## Cs3Ca2Cl7 (space group I4/mmm)
diffusion Monte Carlo on cohesion (with LDA's fixed nodes, against r2SCAN) results
DMC correction to E_coh: 0.07 eV atom⁻¹

## CeY4S7 (space group Cm)
r2SCAN results
bulk modulus K: 78 GPa

## NaInO (space group C2/m)
r2SCAN results
cell volume per atom: 17.2 Å³/atom

## LaAg2Si2 (space group I4/mmm)
PBEsol results
calculated band gap: 0.00 eV

## ordered GaSb0.25As0.75 (space group P-43m)
r2SCAN+rVV10 results
shear modulus μ: 43 GPa
modulus of elasticity: 107 GPa

## CdO (cadmium monoxide) (space group Fm-3m)
AFQMC on cohesion (against r2SCAN) results
cohesive energy correction ΔE_coh from AFQMC: 0.01 eV atom⁻¹

## Si(CN2)2 (silicon dicarbodiimide) (space group Pn-3m), (100) slab
r2SCAN results
surface energy γ: 1.13 J/m^2

## Lu2Cu2In (space group P4/mbm)
r2SCAN+rVV10 results
net spin moment: 0.00 Bohr magnetons per atom

## AsTe5 (space group P-3m1), no spin
r2SCAN+rVV10 results
formation energy per atom: 0.08 eV atom⁻¹

## Li3RhAl4 (space group I4/mmm)
r2SCAN results
net spin moment: 0.00 Bohr magnetons per atom

## GaSiO3 (space group P-31m)
r2SCAN+rVV10 results
cell volume per atom: 11.3 Å³/atom

## ZnInSbTe (space group R3m)
HSE06 results
calculated smallest direct gap: 1.03 eV
calculated band gap including spin-orbit coupling: 0.76 eV

## monoclinic nickel tungsten oxide
r2SCAN+U results
spin-spiral energy gain over the lowest collinear state: 0.0 meV per magnetic atom
fraction of the spin-twist energy cost canceled by competing exchange interactions: 5 %
deviation from collinearity of the nearest mutually rotated spins in the spin spiral: 0.00 degrees
magnitude of the spin-spiral wave vector q: 0 ° per nm

## Bi3Se2S2 (space group C2/m)
r2SCAN+rVV10 results
net spin moment: 0.00 Bohr magnetons per atom

## Rb2Na4Co2O5 (space group P42/mnm)
r2SCAN+rVV10 results
maximum local magnetic moment: 2.21 μB
μ0M: 0.00 T
energy of the lowest non-ferromagnetic order relative to the ferromagnetic state: -110 meV per magnetic atom

## Sr2AuIn5 (001) (space group Cmcm)
r2SCAN results
surface energy γ: 0.61 J/m^2